Simulation summary

α-cristobalite SiO2(101) with 4.9 single silanols per nm², loss peak (mostly the antisymmetric C-H stretch of CH3 bonded to C) in the infrared difference spectrum (after less before, reacting groups only, field normal to the surface, 20 cm-1 line width) of the step O-Ru(EtCp)* + N2H4 → O-Ru(NHNH2)* + EtCpH (earlier: Ru(EtCp)(dmpd) binds at O-H and loses dmpd as Hdmpd; dmpd = 2,4-dimethylpentadienyl), 1.6 nm² cell
functional: r2SCAN+rVV10
remark: not checked against measurements; the product may have lower forms
IR band strength lost per cell, taken as that of one line with the same peak amplitude: 16 km/mol